With PBE, we obtain for WMo2 [Fmmm] (+1.5% biaxial strain in the (001) plane, other dimensions held) a mean nearest-neighbor separation of 2.759 Å, a shortest W nearest-neighbour distance of 2.762 Å and a distance from W to its farthest first-shell neighbor of 2.786 Å. Calculations on a sheet of SnPtS4 (+2% biaxial strain in its plane) with PBE yield a mean nearest-neighbor separation of 2.451 Å, a separation of the outermost nuclei along the surface normal of 2.746 Å, a shortest S nearest-neighbour distance of 2.414 Å and a distance from S to its farthest first-shell neighbor of 2.614 Å. With PBEsol, we obtain for AlAg intermetallic [C2/m, #12] (same cell size and shape as AlCu) a mean nearest-neighbor separation of 2.412 Å and an average distance from the Ag site to its first coordination shell of 2.577 Å. Calculations on FePd3 [Pm-3m] (on the lattice of FeCo3) with PBE yield a mean nearest-neighbor separation of 2.505 Å and a mean bond length between the Pd site and its 12 nearest neighbours of 2.505 Å. With r2SCAN, we obtain for Be5Sc intermetallic [P6/mmm, #191] (-1.5% biaxial strain parallel to (0001), zero out-of-plane strain) a mean nearest-neighbor separation of 2.246 Å, a shortest Be nearest-neighbour distance of 2.179 Å and a distance from Be to its farthest first-shell neighbor of 2.234 Å. Calculations on Mo3VS7Se [Cm] (+1.12% shear strain between [001] and [010]) with PBE+D3(BJ) yield a mean nearest-neighbor separation of 2.380 Å, a shortest Mo nearest-neighbour distance of 2.385 Å and a distance from Mo to its farthest first-shell neighbor of 2.515 Å. With r2SCAN, we obtain for ordered Hf0.5Ti1.5N [Pmn2_1, #31] (+2.4% biaxial strain parallel to (001), zero out-of-plane strain) a mean nearest-neighbor separation of 2.135 Å, a shortest Ti nearest-neighbour distance of 2.103 Å and a distance from Ti to its farthest first-shell neighbor of 2.147 Å. Calculations on GaB2As3 [P3m1, #156] (same cell size and shape as AlB2As3) with r2SCAN yield a mean nearest-neighbor separation of 2.136 Å and a mean bond length between the Ga site and its 4 nearest neighbours of 2.350 Å. Calculations on Ge3S5Se [P3m1, #156] (same cell size and shape as Sn3S5Se) with PBE+D3(BJ) yield a mean nearest-neighbor separation of 2.524 Å and a mean bond length between the Ge site and its 6 nearest neighbours of 2.529 Å. Calculations on Cs4MgAs2Cl12 [R-3m, #166] (+1% biaxial strain parallel to (10-10), zero out-of-plane strain) with PBEsol yield a mean nearest-neighbor separation of 2.652 Å, a shortest As nearest-neighbour distance of 2.322 Å and a distance from As to its farthest first-shell neighbor of 2.322 Å. With PBEsol, we obtain for the zirconium aluminum carbide Zr5Al2C3 [R-3m, #166] (-4.5% biaxial strain parallel to (0001), zero out-of-plane strain) a mean nearest-neighbor separation of 2.365 Å, a shortest Zr nearest-neighbour distance of 2.189 Å and a distance from Zr to its farthest first-shell neighbor of 2.301 Å. Calculations on the rubidium magnesium fluoride RbMgF3 [Pm-3m, #221] (same cell size and shape as KMgF3) with r2SCAN yield a mean nearest-neighbor separation of 2.150 Å and a mean bond length between the Rb site and its 12 nearest neighbours of 2.808 Å.